Computed values

| compound | space group | system | method | average volume per atom [A^3/atom] |
|---|---|---|---|---|
| Ge2SSe | R-3m, rhombohedral | 4 GPa | PET-OMAD-S (machine-learned potential) | 19.2 |